hybrid DFT (HSE06) gives the (001) surface of Tl2ReCl2Br4 (space group C2/m) (11.8 Å film) (remark: not the ground state) a mean NN distance of 2.628 Å, a vertical distance between the film's topmost and bottommost nuclei of 9.056 Å and a shortest nearest-neighbor distance of 2.344 Å.
DFT (r2SCAN) predicts that the ZrCu2Zn (110) surface (space group Fm-3m) (6.5 Å film) has a mean NN distance of 2.611 Å, a vertical distance between the film's topmost and bottommost nuclei of 4.542 Å and a shortest nearest-neighbor distance of 2.565 Å.